Computed values

DFT (r2SCAN) run on Mg2SnZnO4 (Pm), Al substituting for Sn, 1 in 4 finished: lattice parameter a = 5.373 Å, unit-cell parameter b = 3.347 Å, lattice parameter c = 5.682 Å, average bond length at the dopant site (4 nearest neighbors) = 1.863 Å, atomic volume change ΔΩ/Ω_0 = -5.020 %
optB88-vdW run on TiNb2 (I4/mmm), (110) surface, 11.5 Å film finished: near-Fermi-level density of states (DOS, window half-width ≈ 0.2 eV) = 1.672 states/eV per atom
DFT-PBEsol run on HgSnS (P-1), neutral native sulfur interstitial (S_i), supercell size: 36 atoms, reference: pure elements (remark: doubtful) finished: energy of formation = -0.1 eV
PET-OMat-S (machine-learned potential) run on ilmenite-type NaMnCl3, iron at the manganese position (Fe_Mn), 1 of 6 replaced finished: substitution energy E_sub = 1.4 eV
DFT-PBEsol run on Y2CuO4 (Cmce) finished: ΔH_f = -2.8 eV/atom
DFT-PBEsol run on MgCu2In (P6_3/mmc) finished: C33 = 164.5 GPa, C44 = 35.07 GPa, Hill-averaged Poisson ratio = 0.302, v_L (polycrystal) = 4.605 km/s, S-wave velocity of the polycrystalline material = 2.451 km/s, Debye temperature derived from elastic moduli = 321.9 K
DFT-PBEsol run on Ga6AlSb7 (Cm), neutral gallium vacancy (V_Ga) (site 6 of 6), simulation box of 42 atoms (remark: doubtful) finished: total spin moment per cell = 0.925 μ_B
v2-sregTM run on (110)-oriented MgLaYAl surface (F-43m), 10.6 Å thick layer finished: near-Fermi-level density of states (DOS, window half-width ≈ 0.2 eV) = 0.841 states/eV per atom